Calculated properties

ZrO2:Ti (Pca2₁, Ti on 6.25% of cation sites), Zr30Ti2O64 SQS (one configuration), (001) film strained biaxially by +2%, collective polarization reversal, o-t-o path
functional: DFT (PBEsol)
remark: not checked against measurements; the tetragonal structure is no minimum here, so the path may pass by others
energy difference between the reversed and initial states at fixed dopant positions: 3.3 meV per formula unit
spontaneous polarisation along c, taken as half the switched charge: 43.2 μC/cm²

clean GaN(10-10) surface, reaction AlCl3(g) → AlCl2* + Cl* (dissociative adsorption; AlCl2 goes to the N atom and Cl to the Ga atom) at two top atoms that surface each other across a trough (bare Ga and bare N), A = 1.32 nm² per surface cell
functional: HSE06-D3(BJ)//r2SCAN+rVV10
remark: r2SCAN+rVV10 missed its lab check on barriers
activation energy from the adsorbed state: 0.24 eV
TS energy vs. separated reactants: -3.46 eV
reverse activation barrier with an intermediate as starting state: 0.17 eV

AsH(g) + e⁻ → As⁻(g) + H(g)
functional: r2SCAN-D4//ωB97X-D3(BJ)
remark: not checked against measurements
thermochemical reaction threshold ΔE(0 K): 1.98 eV

aqueous cleavage of the Sn-O bond of Sn(OH)3-OIn(OH)2(H2O) (a cluster model of an oxide of In, Ga, Zn or Sn, such as IGZO or ITO) by HF, plus 3 explicit H2O, etchant conc. 1 M, route beginning with attachment of the incoming group to the metal
functional: PBE0-D3(BJ)/SMD//B3LYP-D4
remark: this method missed its lab check; the metal has fewer neighbors than in many solids, so may react far more easily than its film; the metal may hold too few waters; ωB97M-V's barriers on metals are below measured ones; forms with a further bridge, which can be much lower, were left out
maximum Gibbs energy rise from the reactants or any minimum to a later transition state at 25 °C: 48.8 kJ/mol
log10(k_Eyring/s⁻¹) per bond at 25 °C with 1 mol/L etchant: 4.2